Simulation summary

Calculations on GaMoF6 (No. 148) with r2SCAN+U yield a volume per atom of 13 Å³ per atom.
Calculations on CaFeP2O7 (No. 2) with r2SCAN+U yield a volume per atom of 12 Å³ per atom.
With r2SCAN+rVV10, we obtain for Na4CdP2 (No. 166) a volume per atom of 26 Å³ per atom.
Calculations on SrAg2GeS4 (No. 23) with r2SCAN yield a volume per atom of 23 Å³ per atom.
Calculations on Zn2Si2As3P (C2) with r2SCAN yield a volume per atom of 21 Å³ per atom.
Calculations on NiScTeO6 (No. 102) with r2SCAN+U yield a volume per atom of 11 Å³ per atom.
With r2SCAN+U, we obtain for Ca2NiRuO6 (No. 12) a volume per atom of 11 Å³ per atom.
With r2SCAN, we obtain for SnNb3S6 (No. 182) a volume per atom of 21 Å³ per atom.